Simulation summary

CrAu5As in No. 123 by r2SCAN (remark: not the ground state; doubtful: it includes the strain energy of another functional's geometry) → heat of formation 0.09 eV per atom
NbZr2Se3Te2S in No. 8 by r2SCAN+D3(BJ) → average volume per atom 26.0 Å3/atom